Simulation summary

[rev-vdW-DF2] OH-terminated amorphous SiO₂ (4.1 OH nm⁻²), band of the Si-C stretch of C bonded to two C and Si (mixed with the C-C stretch of CH bonded to two C; bend of CH bonded to two C; one mode per cell) at the reacting site after the step O-H* + SiPh(OMe)3 → O-SiPh(OMe)2* + MeOH, 1.5 nm² surface cell (remark: not checked against measurements; one small patch, and a learned potential made the glass; the product may have lower forms): integrated IR absorption intensity per cell, polarised along the surface normal = 15 km/mol
[DD-r2SCAN] m-hafnium oxide, (Al_Hf + V_O) complex, at the O site with 3 Hf neighbors (average distance 2.08 Å), spin moment 0 μB in the +1 charge state and 1 μB in the 0 charge state (remark: the host also self-traps holes; such values missed their lab check): vertical emission energy for radiative hole capture at charge state 0 = 3.47 eV, vertical photoionisation energy for hole release from charge state +1 = 5.87 eV
[r2SCAN+rVV10] OH- and H-covered (101̄0) face of GaN (one OH on each topmost gallium, one H on each topmost nitrogen), etch step *Ga + *NH + HF(g) + H2O(g) → *Ga-F + *NH-H + H2O(g) (HF splitting its H-F bond over Ga and NH, with H2O as the proton's relay), cell area 0.99 nm² (remark: other bonds change too; the saddle may be that of another motion): zero-point energy correction to the barrier relative to the adsorbed reactant = -0.01 eV, transition-state ZPVE relative to that of the separated reactants = 0.16 eV
[rev-vdW-DF2] OH-terminated amorphous InGaZnO₄ (6.9 OH nm⁻²), band of the antisymmetric deformation of CH3 bonded to C (6 modes per cell) at the reacting site before the step O-SiH2(NHtBu)* + H2O → O-SiH2(OH)* + tBuNH2 (earlier: SiH2(NHtBu)2 binds at O-H and loses NHtBu as tBuNH2), 1.2 nm² surface cell (remark: such values missed their lab check in r2SCAN+rVV10; one small patch, and a learned potential made the glass): intensity-weighted band center in the harmonic approximation = 1448 cm^-1
[rev-vdW-DF2] decomposition of surface-bound Rh(cyclo-CCHCHCHCH)(C₂H₄)₂ to adsorbed Rh(C₂H₄)₂ and adsorbed cyclo-CCHCHCHCH on rhodium (100) (remark: this method missed its lab check; an adsorbate's ring lies on the surface, and has nearly left its metal; the saddle has no imaginary mode on a rigid slab): reaction barrier measured from the adsorbed reactant = 0.56 eV
[r2SCAN meta-GGA] amorphous ternary oxide containing gallium and zinc in a mole ratio of 5 to 1, Zn atom (bonded to 4 O; 3.58 Å from the defect) at an O vacancy with one H 2.8 Å away (charge -1; as H on metal; the missing O was bonded to 3 Ga; the metals nearest to the vacant site are Ga at 1.5 Å, Ga at 1.6 Å, Ga at 2.3 Å, Ga at 2.9 Å and Ga at 3.1 Å) (remark: not checked against measurements; a learned potential made the glass; metals trap two of the electrons; without the cell's charged background, about 0.2 eV higher per unit of positive charge; with the core hole its sign may differ): initial-state ΔBE(Zn 1s) vs. the Zn mean in the defect-free film = -0.20 eV, ΔE_B(Zn 1s, initial state) with respect to the same site in the defect-free cell = 0.07 eV
[r2SCAN meta-GGA] 2 H at a regular Si–Si bond near the interface of SiO₂ on Si₀.₇₅Ge₀.₂₅(001) held at the Si lattice constant by strain, 1.5 Å deep in Si₀.₇₅Ge₀.₂₅, measured from interface 1 (remark: one site in one model; includes a wider rearrangement of the stack; its depth differs with its charge; not checked against measurements): binding energy (positive if bound) relative to 2 separate atoms of interstitial H 8.3 Å into the Si0.75Ge0.25 (Fermi level at the VBM of Si0.75Ge0.25) = 1.98 eV, binding energy (positive if bound) relative to 2 separate atoms of interstitial H 8.3 Å into the Si0.75Ge0.25 (Fermi level at mid-gap of Si0.75Ge0.25) = 2.40 eV, binding energy (positive if bound) relative to 2 separate atoms of interstitial H 8.3 Å into the Si0.75Ge0.25 (Fermi level at the CBM of Si0.75Ge0.25) = 1.83 eV
[rev-vdW-DF2//r2SCAN+rVV10] a-Si₂N₂O slab carrying 1.7 NH₂, 3.4 OH and 3.4 NH per nm² of surface, etch step (*O)SiF3 + HF(g) → *OH + SiF4(g) (HF breaking the last Si-O back bond, with a neighbouring group of the surface as the proton's relay; once the site has reacted with 2 HF; the site also has a dative bond to *NH2), at the Si (initially F 1.64/1.64/1.67 Å, N 1.74 Å, O 1.77 Å) where the 1.77 Å bond breaks, 1.18 nm² cell area (remark: r2SCAN+rVV10 missed its lab check on barriers; a higher saddle may lie on the way; its edge-sharing tetrahedra may be unusually reactive; one patch of a glass that a learned potential made; one site of one small amorphous model; other bonds change too; the reference surface relaxed to a lower form; the surface is metastable, as it has a lower form): activation barrier relative to the adsorbed reactants = 1.41 eV, TS energy relative to isolated reactants = 0.62 eV, energy barrier for the back reaction from the adsorbed product complex = 1.09 eV
[r2SCAN meta-GGA] 4H-silicon carbide, point defect Ptᵢ, 4H polytype, charge 0, atom: Si with 3 C at 1.79 to 2.05 Å and 1 Pt at 2.13 Å, 2.1 Å from the defect: net Bader charge on Si in the ground state = 2.54 e, change in Si Bader charge relative to the perfect crystal = -0.20 e
[HSE06-D3(BJ)//r2SCAN+rVV10 with a CCSD(T) cluster correction] β-Si₃N₄(0001) surface with 6.0 Cl atoms and 6.0 NH groups per nm², etch step (*N)SiCl3 + HF(g) → *NH + SiCl3F(g) (HF breaking the last Si-N back bond; once the site has reacted with 2 HCl), cell area 1.50 nm² (remark: r2SCAN+rVV10 missed its lab check on barriers; a higher saddle may lie on the way; includes the strain of a crowded layer): activation barrier relative to the adsorbed reactants = 1.00 eV, TS energy relative to isolated reactants = 0.82 eV, energy barrier for the back reaction from the adsorbed product complex = 2.80 eV, overall energy barrier (largest increase from any state to a subsequent one, including desorption) = 1.00 eV
[r2SCAN on r2SCAN+rVV10 geometries] Ge(100)-(2×1), with one OH and one H on each dimer, and every OH on the same side of the row, surface O atom (bonded to C of the adsorbate; accepting an H bond from O; 0.6 Å above the adsorbate-free surface's top heavy atom) beside reacted CO (turned into CHO2 (with OH from the slab, on Ge)), coverage 0.78 per nm² (remark: other products may be lower): O Bader charge (ground state) = -1.23 e
[harmonic transition-state theory on optB88-vdW//rev-vdW-DF2] decomposition of surface-bound SiH₃N(CH₃)₂ to surface-bound SiH₂N(CH₃)₂ and H on Si-terminated PtSi(011) (b < a < c) bearing an Pt precoverage of 17.7 per nm², supercell area of 1.58 nm² (remark: the same calculation in rev-vdW-DF2 missed its lab check on clean surfaces' barriers; the saddle has no imaginary mode on a rigid slab; may be too fast, as any rise to the separated fragments isn't counted): log10 of the fraction of gas-phase collisions with the surface that lead to reaction at 300 °C = 0.0
[HSE06 hybrid DFT] corundum (alumina), (F_O + N_O) complex, charge +1, spin 1/2, about C1 symmetry, nucleus: Al with 5 O at 1.82 to 2.03 Å and 1 N at 2.10 Å, 2.1 Å from the atom with the most spin: ²⁷Al quadrupolar coupling constant = 3.59 MHz, asymmetry of the EFG tensor = 0.53, local spin population from Voronoi analysis = 0.018 electrons, local s-channel spin population (PAW-sphere projection) = 0.001 electrons, integrated p spin density inside the atomic PAW sphere = 0.006 electrons, N_d↑ − N_d↓ in the atom's PAW sphere = 0.005 electrons
[PBE0-D3(BJ)//ωB97X-D3(BJ)] PtF₆·CH₃C(O)OH adduct preceding gas-phase protolysis to Pt(CH₃C(O)O)F₅ and HF, spin multiplicity 3 (remark: not checked against measurements; strong spin-orbit coupling is left out): 298 K enthalpy referenced to the isolated reactants = -111.7 kJ/mol
[optB86b-vdW on r2SCAN geometries] RuSi (ruthenium monosilicide) in Pm3̄m, point defect Mo_Ru (remark: not checked against measurements; may not be converged with the cell's size): heat of solution of molybdenum (references: bulk Mo and bulk Ru) = 0.64 eV
[ωB97M-V/SMD//B3LYP-D4] H₂O₂-induced oxidation in water of the Ge–Si linkage in a GeH₂(SiH₃)–SiH₃ cluster representing SiGe, 4 more waters included explicitly, 1 mol dm⁻³ etchant, oxidation proceeds stepwise (remark: this method missed its lab check; ωB97M-V's barriers for Ge and SiGe are far above those from measured etch rates): ΔG‡ component at 25 °C from the electronic energy in vacuum = 82.8 kJ/mol, implicit solvation term in ΔG‡ (25 °C) = -14.3 kJ/mol, ΔZPE‡ at 25 °C = -0.7 kJ/mol, ΔH_therm contribution to ΔG‡(25 °C) = -1.0 kJ/mol, activation entropy term −TΔS‡ at 25 °C = 53.2 kJ/mol
[DD-r2SCAN] w-aluminum nitride, (Ca_Al + Zn_Al) complex, lowest-energy configuration for each charge state (remark: the spin is unsure; not checked against measurements): ΔV_rel (q = +1, E_F = E_V) = 15.9 Å3, ΔV_rel (q = +1, E_F = E_C) = 22.9 Å3, sensitivity of the defect formation energy to biaxial tensile strain in the (001) plane, charge state +1, electron chemical potential at the VBM = -295 meV/%, lowest slope of formation energy vs. tensile strain among defect orientations, uniaxial stress along [100], charge +1, Fermi level at the valence band maximum = -105 meV/%, maximum strain derivative of the defect formation energy over orientations, uniaxial tension along [100], charge state +1, Fermi level at the VBM = -104 meV/%
[r2SCAN meta-GGA] α-tin monoxide in P4/nmm, (N_O + V_O) complex, charge +1, C1 symmetry, local vibrational mode: the only one (remark: its lab check passed, but had no case like this): change in harmonic vibrational frequency on ¹⁵N labelling of the ¹⁴N atom of the defect = -13.8 cm^-1
[rev-vdW-DF2] Al/Ru-terminated RuAl(110) bearing a Me-amd adlayer, 1.01 nm² cell, Me-amd: N,N'-dimethylacetamidinate: work function at an adsorbate density of 3.9 nm⁻² = 2.80 eV, mean Bader partial charge summed over each adsorbate, at 3.9 adsorbates per square nanometer = -0.52 e
[rev-vdW-DF2//r2SCAN+rVV10] initially bare Cu(100), after adsorbing 23.7 F per nm², reaction F(g) → F(surface), 1.01 nm² cell (remark: r2SCAN+rVV10 missed its lab check; a rebuilt layer, which a real surface needn't reach): average reaction energy from zero to this coverage = -3.69 eV
[optB86b-vdW on r2SCAN geometries] Re (rhenium) in P6₃/mmc, point defect Mn_Re (remark: not checked against measurements): dissolution energy of Mn, referenced to bulk Mn = 0.31 eV
[PBE0-D3(BJ)//ωB97X-D3(BJ)] gas-phase dissociative ionization e⁻ + NbF4(OiPr) → NbF3(OiPr)⁺ + F + 2 e⁻ (remark: not checked against measurements): thermochemical threshold at 0 K = 12.09 eV
[rev-vdW-DF2] Ir(EtCp)(CO)2 adsorbed on Ir(111) precovered with 1.9 (EtCp) per nm², supercell area of 1.61 nm² (remark: this method missed its lab check on clean surfaces; an adsorbate's ring lies on the surface, and has nearly left its metal): adsorption energy (negative values indicate binding) = -2.98 eV, adsorption energy difference from the bare surface (positive if weaker) = 0.66 eV
[harmonic transition-state theory on optB88-vdW//rev-vdW-DF2] CH₃OH* → CH₂OH* + H* on Ru(0001) at a MeCp precoverage of 1.9 nm⁻², supercell area of 1.59 nm² (remark: the same calculation in rev-vdW-DF2 missed its lab check on clean surfaces' barriers; any barrier to entering the layer is left out): log10 of the reactive sticking coefficient at 300 °C, neglecting site blocking by the layer = -4.2
[HSE06 (partly with r2SCAN force constants) + T-matrix and Boltzmann transport] cubic diamond (carbon), point defect W_C, off-centre W configuration, q = +2, n_def = 1 × 10^20 cm^-3, phonon–electron scattering omitted (remark: the same calculation in r2SCAN missed its lab check on dopants that give free carriers; from a small supercell, whose images affect the defect strongly): phonon heat conductivity at a temperature of 200 K = 458 W/m·K, phonon heat conductivity at a temperature of 400 K = 343 W/m·K, phonon heat conductivity at a temperature of 600 K = 332 W/m·K
[DD-r2SCAN] monoclinic ZrO2 in P21/c, Se on O's site, on the O site with 3 Zr neighbours at a mean 2.09 Å, net spin 0 μB at charge +4 and 1 μB at charge +3, in a metastable form at charge +4 (remark: it has rearranged away from the named sites; one charge is never the lowest (negative U); such values missed their lab check): Franck–Condon energy E_FC in final charge state +4, from the ground-state geometry of initial charge state +3 = 2.14 eV, S (q = +4, from the q = +3 geometry) = 40, effective phonon energy at charge +4, +4/+3 configuration coordinate = 51 meV, Franck–Condon energy E_FC in final charge state +3, from the ground-state geometry of initial charge state +4 = 1.64 eV, S (q = +3, from the q = +4 geometry) = 70, effective phonon energy at charge +3, +4/+3 configuration coordinate = 21 meV
[rev-vdW-DF2] MoCl₄ on Si-terminated Mo₃Si(110) with 5.9 I atoms per nm² preadsorbed, supercell area of 1.35 nm²: r_max(Mo–Cl), adsorbate-internal bonds = 2.27 angstrom
[HSE06 hybrid DFT] a Ge dangling bond (backed by three Ge) with added Cl near the interface of HfO2 on Ge(001), 0.4 Å into the Ge from interface 1, the upper (001) face of Ge against HfO2 (remark: one site in one model; the passivant also bonds to other atoms): net spin magnetic moment in charge state +2 = 0.00 μ_B, Cl–Ge bond length, the shortest bond of the Cl atom, in charge state +2 = 2.232 angstrom, atomic charge of Cl in the intrinsic atomic orbital basis, charge state +2 = -0.20 e
[r2SCAN+rVV10] tetragonal P42/nmc HfO₂ with Ba and Ta substituting 6.25% and 12.5% of the cations, respectively, stress-free, Hf₂₆Ta₄Ba₂O₆₄ SQS supercell, one configuration (remark: the tetragonal cell is distorted, and is tetragonal only on average): average effective coordination number of Ta = 5.9, average bond length l_av of Ta = 2.008 angstrom, average effective coordination number of Hf = 6.4, average bond length l_av of Hf = 2.127 angstrom, average effective coordination number of Ba = 7.9, average bond length l_av of Ba = 2.569 angstrom
[optB88-vdW//rev-vdW-DF2] SiCl₄* dissociating to SiCl₃* + Cl* on Ni/Si-terminated NiSi(111) at 1.3 iPr-amd/nm², 1.54 nm² cell, iPr-amd: N,N'-diisopropylacetamidinate (remark: the same calculation in rev-vdW-DF2 missed its lab check on clean surfaces' barriers; DFT didn't follow the whole path): reaction barrier measured from the adsorbed reactant = 0.49 eV, TS energy vs. gas-phase reactant = -0.16 eV
[rev-vdW-DF2] Cu(P(CH3)3)(acac) adsorbed on Al-terminated θ-CuAl2(001) precovered with 2.7 CH3CH(CH2)CH3 per nm², 1.83 nm² cell, acac: acetylacetonate (remark: the surface itself rearranges; a bond is so stretched that an adsorbate may be little more than its pieces; the layer rearranges into a higher form than its reference, and a lower one may exist; an adsorbed state may be short-lived; it may split as it lands; the search may have missed a lower arrangement of the layer): r_max(C–P), adsorbate-internal bonds = 1.84 angstrom
[r2SCAN+rVV10] bare (110)-oriented Mo, band of the umbrella of CH3 bonded to In (one mode per cell) at the reacting site after the step InMe3 → InMe2* + Me*, 1.1 nm² surface cell (remark: such values missed their lab check in r2SCAN+rVV10; the product may have lower forms): harmonic frequency = 1155 cm^-1, ν̃_harm with H replaced by ²H = 892 cm^-1